Simulation summary

[r2SCAN+rVV10] Si-substituted Pbcn HfO2 (6.25% of cation sites) containing uncompensated O-site vacancies on 1.56% of O sites, stress-free, Hf30Si2O63 SQS supercell, one configuration: effective coordination number around Si = 5.4, average length of bonds to Si = 1.785 Å, effective coordination number around Hf = 5.7, average length of bonds to Hf = 2.081 Å, effective coordination number around O = 2.8, average length of bonds to O = 2.046 Å
[rev-vdW-DF2] loss of one Cl atom from adsorbed MoO2Cl2 to the Mo(321) surface, leaving MoO2Cl* and Cl*, at a hydrogen precoverage of 10.8 atoms per nm², slab area 1.11 × 10⁻¹⁴ cm² per cell (remark: this method missed its lab check on clean surfaces' barriers; a pose with a barely broken bond is lower; an adsorbed state may be short-lived; it may split as it lands; the layer rearranges into a higher form than its reference, and a lower one may exist): forward activation barrier from the adsorbed reactant = 0.00 eV